Zr3SiC (space group Pm-3m) was studied in DFT (r2SCAN), where its lowest optical phonon at the zone centre (negative if imaginary) equals -60.47 cm⁻¹. Pt₂NiIn (space group P4/mmm) was studied in PET-OMat-S (machine-learned potential), where its lowest optical phonon at the zone centre (negative if imaginary) equals 86.94 cm⁻¹. Within PET-OMat-S (machine-learned potential), Mg₄RhCu (space group I422) (shear strain of +6.75% between the [110] and [001] directions) is found to have a lowest optical phonon at the zone centre (negative if imaginary) of 108.0 cm⁻¹. Within DFT (r2SCAN), palmierite-type Ba₃Nb₂O₈ (under biaxial strain of -3% in the (10-10) plane) is found to have a lowest optical phonon at the zone centre (negative if imaginary) of -58.07 cm⁻¹, a mean electronic relative permittivity of 3.612 and a long-wavelength refractive index (mean over directions) of 1.901.